Computed values

Calculations on CoPt3 intermetallic (Pm-3m, cubic) with PBE+D3 yield a formation energy from the elements of -0.05 eV atom⁻¹. Calculations on CeNiC2 (cerium nickel carbide) (Amm2, orthorhombic) with BEEF-vdW (remark: in its own antiferromagnetic order) yield a net magnetic moment μ of 0.00 Bohr magnetons per atom.